DFT results

DFT (LDA) gives ZnInAsSe [R3m] (remark: doubtful: the result may owe much to the strain of another method's geometry) a calculated Eg of 0.00 eV. PBEsol+DMFT gives Au3Ru [Pm-3m] a calculated Eg of 0.00 eV. PBEsol+SOC predicts that PtZn3 [P4/mmm] has a calculated Eg of 0.00 eV. optPBE-vdW predicts that GeMn5 [P-3m1] (remark: doubtful) has a calculated Eg of 0.00 eV. hybrid DFT (HSE06) gives AcCsSeTe [R3m] a calculated Eg of 2.70 eV. M06-2X gives CdO5SiSn [C2/c] (at 4 GPa) a calculated Eg of 7.83 eV. TASK gives PTaO4 [Amm2] a calculated Eg of 2.01 eV. DFT (LDA) predicts that GaHf2Sb3 [P-4m2] (at 6 GPa) has a calculated Eg of 0.00 eV. hybrid DFT (HSE06) predicts that Li3Zn [P-6m2] has a calculated Eg of 0.00 eV. DD-RSH-CAM gives K2NaO8Ta [I-42m] a calculated Eg of 8.47 eV. hybrid DFT (HSE06) gives Nb6InSn [Pm-3] (+1% uniaxial strain along [001]) a calculated Eg of 0.00 eV. HISS predicts that HfI6Ru [P-31m] (+1.5% biaxial strain in the (0001) plane) has a calculated Eg of 3.01 eV. HSE06+D3(BJ) gives TaPtSe3Te [Cm] a calculated Eg of 0.00 eV. hybrid DFT (HSE06) predicts that AlGaIn2Se4 [C2] (+4.5% biaxial strain in the (001) plane) has a calculated Eg of 1.92 eV. Experiment gives O2Sn (P42/mnm) a band gap of 3.5 eV (n-type electrode). optPBE-vdW predicts that fluorite-type O2Sn has a calculated Eg of 0.00 eV. vdW-DF3-opt2 predicts that PdZn2 [P-3m1] has a calculated Eg of 0.00 eV.